Calculated properties

Compound; Symmetry; Case; Theory; Remark; Result
Ta5W2; R-3m; -; DFT-LDA; -; average volume per atom 16.7 A^3/atom
ZrY3O; Pm-3m; -; PBEsol+SOC; -; calculated VBM–CBM gap 0.00 eV
FeCr3Mo2; R-3m; uniaxial strain ε = -1.5% along [11-20]; HSE06 hybrid DFT; -; calculated VBM–CBM gap 0.00 eV
antiperovskite AlGd3C; -; -; SevenNet-0 (machine-learned potential); without LO-TO splitting; highest-frequency Γ mode without LO–TO splitting 376 cm^-1